PBEsol predicts that Ni1 Pt3 W1 in Cm has a bulk modulus of 296 GPa.